* Co(0001) on SiO2(0001) (quartz structure): r²SCAN+rVV10 spacing 3.25 Å
* corundum-type alumina(01−12)–tin(100) interface: r²SCAN+rVV10 spacing 2.57 Å
* TiN(001) on LiTaO3(10−10) (lithium niobate structure): r²SCAN+rVV10 spacing 1.80 Å
* Mo(110) on Nb2O5(111) (B-type pentoxide structure): r²SCAN+rVV10 spacing 1.34 Å
* Pt(111) on Hf-ended SrHfO3(101) (orthorhombic perovskite structure): r²SCAN+rVV10 spacing 2.14 Å
* V(110) on Sr-ended SrHfO3(010) (orthorhombic perovskite structure): r²SCAN+rVV10 spacing 2.39 Å
* Pd(111) on Mg-ended KMgF3(001) (cubic perovskite structure): r²SCAN+rVV10 spacing 2.62 Å
* rutile-type titanium dioxide (110)–cobalt(0001) interface: r²SCAN+rVV10 spacing 1.55 Å
* Au(111) on ZnWO4(010) (wolframite structure): r²SCAN+rVV10 spacing 2.58 Å
* Pt(111) on BaF2(111) (fluorite structure): r²SCAN+rVV10 spacing 2.30 Å
* Au(111) on BaO-ended BaSnO3(001) (cubic perovskite structure): r²SCAN+rVV10 spacing 2.91 Å
* lanthanum aluminate (10−10)–chromium(110) interface: r²SCAN+rVV10 spacing 1.34 Å
* Sn-ended calcium stannate (010)–iridium(111) interface: r²SCAN+rVV10 spacing 2.02 Å
* baddeleyite-type zirconia(111)–tantalum(110) interface: r²SCAN+rVV10 spacing 1.29 Å
* anatase-type titanium dioxide (101)–nickel(111) interface: r²SCAN+rVV10 spacing 1.62 Å
* Cd(0001) on ZnF2(110) (rutile structure): r²SCAN+rVV10 spacing 2.14 Å
* magnesium fluoride (100)–vanadium(110) interface: r²SCAN+rVV10 spacing 1.87 Å
* baddeleyite-type hafnium oxide (001)–rhodium(001) interface: r²SCAN+rVV10 spacing 1.60 Å
* Sn(100) on NaF(110) (rock salt structure): r²SCAN+rVV10 spacing 2.81 Å
* corundum-type alumina(01−12)–antimony(0001) interface: r²SCAN+rVV10 spacing 2.70 Å
* strontium hafnate (001)–platinum(001) interface: r²SCAN+rVV10 spacing 1.95 Å
* BaO-ended barium zirconate (001)–CuPd(110) interface: r²SCAN+rVV10 spacing 2.42 Å
* strontium hafnate (001)–rhodium(111) interface: r²SCAN+rVV10 spacing 1.73 Å
* Ru(0001) on B2O3(01−11) (trigonal boria structure): r²SCAN+rVV10 spacing 2.05 Å